First-principles data

crystal  space group  theory  electron band mass [m_0]
Al₄CdMnO₈  F4̄3m, no. 216  r2SCAN  0.35